Simulation summary

Q: What does DFT-PBEsol give for Fe4Al3Ge (P4/mmm, #123) (remark: without LO-TO splitting)?
A: The highest zone-center phonon is 356 cm-1.

Task: estimate the DFT (r2SCAN) result for wurtzite cadmium sulphide (P63mc, #186) ((11-20)-plane biaxial strain: +1%).
Answer: lattice constant a 4.187 Å, lattice constant c 6.841 Å, density 4.669 g/cm³, mean distance to the nearest neighbour 2.553 Å, shortest distance from Cd to its first shell of neighbours 2.553 Å and longest distance from Cd to its first shell of neighbours 2.562 Å
Experiment gives unstrained CdS (P63mc) a density of 4.9 g/cm³. Experiment gives unstrained CdS (hexagonal, P63mc) a = 4.136, c = 6.713 Å.

Task: estimate the DFT (r2SCAN) result for MgZnSe2 (R-3m) (-2.4% biaxial strain in the (10-10) plane).
Answer: calculated smallest direct gap 1.145 eV

Task: estimate the DFT-PBEsol result for MgAg2GeSSe3 (Cm) (remark: doubtful: the gap is so narrow that the bands may be inverted).
Answer: electron effective mass 0.06 m_e

Q: What does hybrid DFT (HSE06) give for AgAs3O6 (P2/m, #10)?
A: The calculated band gap is 0.00 eV.

Task: estimate the MACE-MPA-0 (machine-learned potential) result for Cs2SrCaBr6 (Fm-3m) (remark: without LO-TO splitting).
Answer: highest zone-center phonon 192 cm-1

Q: What does TM give for In2Al2AsSb3 (Pmm2, #25)?
A: The formation energy is -0.07 eV/atom.

Q: What does MACE-MPA-0 (machine-learned potential) give for Sn7Se2Te5 (C2/m, #12)?
A: The shear modulus (Hill average) is 19.84 GPa, the Young's modulus (Hill average) is 50.91 GPa, the Poisson's ratio (Hill average) is 0.283, the longitudinal speed of sound in a polycrystal is 3.256 km/s, the transverse speed of sound in a polycrystal is 1.792 km/s and the elastic Debye temperature is 188.8 K.

Task: estimate the PET-OMat-S (machine-learned potential) result for AlGaNAs (Pmc21, #26).
Answer: volume 16.4 Å³/atom

Q: What does HSE03 give for ScCo2Sn (Fm-3m)?
A: The calculated band gap is 0.00 eV.

Task: estimate the DFT (r2SCAN) result for InCdBiCl6 (P312, #149).
Answer: lowest optical phonon at the zone centre (negative if imaginary) 28.44 cm⁻¹, mean electronic relative permittivity 3.624, long-wavelength refractive index (mean over directions) 1.904 and birefringence (extraordinary less ordinary index) -0.056

Task: estimate the hybrid DFT (HSE06) result for Cs2NaLiS2 (P-4m2, #115).
Answer: calculated smallest direct gap 3.619 eV

Q: What does hybrid DFT (HSE06) give for Ga4Al2P5Sb (P3m1, #156)?
A: The electron effective mass is 0.19 m_e.

Task: estimate the DFT (LDA) result for In3NO3 (R-3m, #166) (remark: doubtful: the gap is so narrow that the bands may be crossed or inverted).
Answer: calculated band gap 0.09 eV

Task: estimate the DFT-PBEsol result for MgSc3Co2 (P4/mmm, #123) (remark: doubtful).
Answer: density of states within about 0.2 eV of the Fermi level 0.602 states/eV per atom and spin polarisation near the Fermi level 36.17 %

Q: What does MACE-MPA-0 (machine-learned potential) give for Sn3Si5 (R3m) (at 8 GPa) (remark: without LO-TO splitting)?
A: The highest zone-center phonon is 460 cm-1.

Q: What does DFT-PBEsol give for Zr2ZnAl3 (R-3m, #166)?
A: The resistivity at 300 K is 23.5 μΩ cm.

Q: What does optB86b-vdW give for SrAg2GeS4 (I222, #23) (remark: doubtful: it includes the strain energy of another functional's geometry)?
A: The formation energy is -0.86 eV/atom.

Task: estimate the rVV10 result for SnSSe (P3m1, #156).
Answer: formation energy -0.39 eV/atom

Task: estimate the DFT (r2SCAN) result for Sc2Se (P-3m1, #164).
Answer: lattice constant a 3.639 Å, lattice constant c 5.961 Å, density 4.103 g/cm³ and mean distance to the nearest neighbour 2.696 Å

Q: What does mBEEF give for Ca2Rh3As (R-3m, #166)?
A: The density of states within about 0.2 eV of the Fermi level is 0.476 states/eV per atom.

Q: What does hybrid DFT (HSE06) give for AuBiOTe (Cmme, #67)?
A: The volume is 21.7 Å³/atom.

Q: What does DFT (r2SCAN) give for Mg6ZnO7 (I4/mmm, #139) (+2.4% biaxial strain in (110), no Poisson relaxation)?
A: The calculated band gap is 3.28 eV.

Task: estimate the HISS result for Cu2CdIn2Se3S2 (Cm, #8).
Answer: calculated smallest direct gap 1.494 eV and hole mass (harmonic mean over directions) 0.414 m_e